Computed values

| formula | space group | case | theory | remark | electron affinity [eV] | measured |
|---|---|---|---|---|---|---|
| 4H-SiC (101̄0) | P6₃mc, hexagonal | 10.7 Å layer with hydrogen surface passivation | PBE+D3 | - | 2.43 | - |
| CdI2-type MgBr₂ | - | two-dimensional (2D) nanosheet, 2 layers thick | PBE+D2 | - | 2.63 | - |
| thortveitite-type Mg₂P₂O₇ (110) | - | 5.0 Å thick film | GGA-PBE | - | 2.72 | - |
| SnPt3S2Se6 | P2/m | sheet, 2 layers | PBE+D3(BJ) | - | 4.64 | - |
| β-Sn3N4 | P63/m | (0001) surface, 8.6 Å film | r²SCAN | - | 5.60 | - |
| Ti₂N₂O (010) | Cmc2₁, orthorhombic | 9.1 Å thick film | GGA-PBE | - | 2.77 | - |
| KO₃Cl | - | (010)-oriented film, ca. 11 Å thick, outermost oxygen exchanged for selenium | r²SCAN | - | 3.53 | - |
| In₂Ga₂P₃Bi (010) | Cm, monoclinic | 6.1 Å thick film | DFT-LDA | - | 4.83 | - |
| Au₄N₃F₃ (100) | C2, monoclinic | 13.4 Å thick film | r²SCAN | - | 5.84 | - |
| hexagonal Y₂O₃ (112̄0) | P3̄m1, trigonal | 3.6 Å thick film | HSE06@PBE | - | 1.51 | Y2O3 (Ia-3): electron affinity = 1.84 eV |
| BaCd2Sb2 | - | (10-11) film, about 7 Å thick (on the ordered crystal's own axes), with Ca for the outermost Ba | GGA-PBEsol | - | 3.81 | - |
| Ba₂PtH₆ (110) | Cmce, orthorhombic | 8.2 Å thick film | AM05 | - | 1.32 | - |
| ordered W₀.₅Mo₀.₅Te₂ | Cm, monoclinic | two-dimensional (2D) nanosheet, 1-layer slab | PBE+D3(BJ) | - | 3.59 | - |
| GeSb₂Te₄ | - | two-dimensional (2D) nanosheet | WC | doubtful | 4.10 | - |
| alpha-Ga₂O₃ (0001) | - | 9.0 Å thick film | rev-vdW-DF2 | - | 4.32 | Ga2O3 (β): electron affinity = 4 eV (bulk) |
| Cd4ZnS3Se2 | Imm2 | (100) surface, 6.2 Å film | GGA-PBEsol | - | 4.10 | - |
| CuPt-ordered In₀.₅Ga₀.₅As (112̄0) | - | 8.3 Å thick film | GGA-PBEsol | - | 3.95 | - |
| Sn2Si3C2Ge3 | R3m | (11-20) surface, 7.5 Å film | r²SCAN | - | 4.52 | - |
| CdPdO₂ (110) | Pmna, orthorhombic | 5.3 Å thick film | GGA-PBE | - | 4.42 | - |
| wurtzite InSb (101̄0) | P6₃mc, hexagonal | 8.1 Å thick film | GGA-PBE | - | 3.90 | InSb (F-43m): electron affinity = 4.69 eV |
| GaAlO₃ (0001) | R3̄, rhombohedral | 17.9 Å thick film | WC | - | 3.15 | - |
| ZrO₂ | - | (100)-oriented film, ca. 10 Å thick, outermost oxygen exchanged for sulfur | revPBE | - | 4.98 | - |
| AlB₃N₄ | - | two-dimensional (2D) nanosheet | HSE06@PBE | - | 1.29 | - |
| MoSeTe | Pm | sheet, 1 layer | PBE+D3(BJ) | doubtful | 4.74 | - |